With PBEsol, we obtain for a neutral rhodium vacancy defect (13-fold site) in tetragonal YSc2Rh3 [P4/mmm] (vs. pure elements, 24 atoms/cell) a formation energy E_f of 2.04 eV.
Calculations on a neutral cobalt antisite on the aluminum site in trigonal Y3CoAl3Si2 [P31m] (vs. pure elements, 27 atoms/cell) with MACE-MPA-0 (machine-learned potential) yield a formation energy E_f of 0.93 eV.
Calculations on the neutral manganese self-interstitial in orthorhombic Cs2Mn3Se4 [Ibam] (vs. pure elements, 36 atoms/cell) with HSE06 (remark: not the ground state; doubtful: it includes the strain energy of another functional's geometry) yield a formation energy E_f of 1.75 eV.
Calculations on a neutral rhodium antisite on the gold site (5-fold site) in tetragonal La2RhAu3Zn4 [P-4m2] (vs. pure elements, 30 atoms/cell) with PBEsol yield a formation energy E_f of 0.13 eV.